Computed values

r2SCAN run on MgHf2O5 (Cmcm) finished: rms displacement of O along one axis at 0 K = 5.5 pm, rms displacement of O along one axis at 300 K = 8.1 pm, rms displacement of Mg along one axis at 0 K = 5.1 pm, rms displacement of Mg along one axis at 300 K = 7.7 pm, rms displacement of Hf along one axis at 0 K = 2.7 pm, rms displacement of Hf along one axis at 300 K = 5.7 pm